Calculated properties

beta-GaSe (space group P63/mmc), sheet, 1 layer by PBEsol+D3(BJ) → formation energy -0.46 eV per atom
tetragonal AuTl<sub>2</sub> (space group I4/mcm) by SevenNet-0 (machine-learned potential) → formation energy -0.04 eV per atom